DFT results

rev-vdW-DF2 run on reaction CH2NH* → CH2N* + H* on Si-terminated ZrSi2(021) (axes c < a < b) (remark: this method missed its lab check) finished: activation energy (E_a) relative to the adsorbed reactant state = 1.10 eV, apparent activation barrier, referenced to the gas-phase reactant = -0.85 eV
a collision-limit estimate on r2SCAN-D4//PBE0-D3(BJ) run on gas-phase reaction AsCl2Br → AsCl2 + Br (remark: not checked against measurements) finished: upper-limit estimate of log10(k_∞ / s⁻¹) at T = 200 °C = -11.6, upper-limit estimate of log10(k_∞ / s⁻¹) at T = 300 °C = -6.7, upper-limit estimate of log10(k_∞ / s⁻¹) at T = 400 °C = -3.3
PBEsol on r2SCAN+rVV10 geometries run on slab model of the orthorhombic Pca21 Hf0.5Zr0.5O2 (010) surface (free-standing, 6 cation layers), unpassivated surfaces, 1×2 in-plane supercell, polar direction c, Hf and Zr ordered in alternate layers (remark: not checked against measurements) finished: parent-crystal ΔE vs. bulk monoclinic (P21/c) = 55.2 meV per cation
r2SCAN+rVV10 run on atomic O adsorbed on fluorinated α-Al2O3(1-102), with 8.2 terminal F and 8.2 bridging F per nm², adsorbate loading of 0.82 per nm² (remark: the gap nearly closes, so it's sensitive to the cell and method; the surface is metastable, as it has a lower form; a bond of the surface opens) finished: deformation energy of the surface = 8.42 eV, adsorbate-surface interaction energy relative to the deformed fragments = -9.13 eV, nonlocal dispersion contribution to the adsorption energy = -0.02 eV, change in zero-point energy upon adsorption = 0.11 eV, highest harmonic vibrational frequency of the adsorbate = 859 1/cm
r2SCAN+rVV10 run on a 3-atom Ru cluster on Ir(111), lowest form found, unreacted with the surface (remark: this method missed its lab check; its magnetic state differs between methods) finished: average adatom–adatom binding energy per atom of the cluster, isolated-adatom reference (positive = attractive) = 0.42 eV, adatom detachment energy (one atom, final state an isolated adatom) = 0.95 eV, per-atom energy with the bulk metal as zero = 1.30 eV, average binding energy per atom of the supported cluster, free-atom reference (positive = bound) = 5.37 eV
r²SCAN run on gallium monoarsenide, ruthenium interstitial, ground-state configuration in each charge state finished: charge-state +1 relaxation volume, Fermi level pinned to the valence band edge = 7.8 Å3, relaxation volume of the defect with charge +1, electron chemical potential at the CBM = 25.6 Å3, minimum dE_f/dε over defect orientations for biaxial tensile strain in the (001) plane, q = +1, E_F at the VBM = -76 meV/%, max. slope of formation energy vs. (001) biaxial tensile strain across orientational variants of the defect, q = +1, E_F = VBM = 30 meV/%, dE_f/dε for uniaxial stress ∥ [110] (ε > 0 in tension, q = +1, E_F = E_VBM, min. over orientations) = -37 meV/%, strain coefficient of the formation energy (tension positive) for uniaxial loading along [110] with free lateral relaxation, most positive over orientations, charge +1, Fermi level at E_V = 15 meV/%
scalar-relativistic r2SCAN run on Cl–Fe pair (neutral atoms, isolated), state: lowest found, ratio: interaction energy / unscreened nuclear repulsion energy (remark: not checked against measurements) finished: screening function at r = 1.8 Å = -0.000836
DD-RSH-CAM run on IGZO [R3m], tin-for-gallium substitution (remark: a further charge may be stable; this method missed its lab check) finished: most positive thermodynamically stable charge state = 1 e, q_min (lowest stable charge state) = 0.00 e